compound  system  functional  remark  result
step CH3OH* → CH3O* + H* on DMBD-precovered Ru(10-15) (1.2 DMBD/nm²)  1.69 nm² cell, dmbd: 2,3-dimethylbutadiene  harmonic transition-state theory on optB88-vdW//rev-vdW-DF2  the same calculation in rev-vdW-DF2 missed its lab check on clean surfaces' barriers; any barrier to entering the layer is left out  common logarithm of the reaction probability per surface collision from the gas phase at 300 °C, layer blocking not included 0.0
reaction Rh(acac)(cod)* → Rh(cyclo[CH2CH2CHCHCH2CHCHCH])(acac)* + H* on Rh(211) precovered with 11.2 B per nm²  1.78 nm² cell, acac: acetylacetonate, cod: 1,5-cyclooctadiene  harmonic transition-state theory on RPBE//rev-vdW-DF2  the barrier may be far too high, as the path may not begin at the reactant's lowest pose; may be too fast, as any rise to the separated fragments isn't counted  log10 of the reactive sticking coefficient at 300 °C -20.3